| Formula | Symmetry | System | Functional | Remark | Result |
|---|---|---|---|---|---|
| Co2Pt2Cu3 | C2/m | - | HSE06 | - | DOS near E_F (about ±0.2 eV) 0.283 states/eV per atom; spin polarization near the Fermi level -17.13 %; max. atomic spin moment m_s 2.458 μ_B |
| Pd7Ta | I4/mmm | - | PBEsol | - | DOS near E_F (about ±0.2 eV) 0.470 states/eV per atom |
| Cu6Pd2BiSb | P-6m2 | - | r2SCAN | doubtful | DOS near E_F (about ±0.2 eV) 0.310 states/eV per atom |
| Zn2Sn3Te5 | R-3m | at 6 GPa | MS-PBEl | - | DOS near E_F (about ±0.2 eV) 0.218 states/eV per atom |
| PbMo3Nb3Ge | R3 | - | r2SCAN | - | DOS near E_F (about ±0.2 eV) 0.423 states/eV per atom |
| Lu2C | R-3m | - | HISS | - | DOS near E_F (about ±0.2 eV) 0.198 states/eV per atom; mean Fermi velocity ⟨v_F⟩ 2.042 10⁵ m/s; G_VRH 54.36 GPa; VRH Young's modulus 133.5 GPa; stiffness matrix element C11 211.8 GPa; stiffness matrix element C12 46.55 GPa |
| Ge2TeSe6 | C2/m | +1.6% biaxial strain in the (010) plane, other dimensions held | LDA | - | DOS near E_F (about ±0.2 eV) 0.161 states/eV per atom |
| ruthenium dioxide (RuO2) | C2/m | +1% biaxial strain parallel to (001), zero out-of-plane strain | r2SCAN | - | DOS near E_F (about ±0.2 eV) 0.516 states/eV per atom; total energy per atom referenced to zero strain 3.379 meV per atom; direction-averaged in-plane stress σ_ip (positive for tension) 5.234 GPa |